Simulation summary

Within r2SCAN+rVV10, rhombohedral Sn3Pb7Au3Pt7Zr7Y3 [R3m, no. 160] is found to have a bulk modulus of 119 GPa.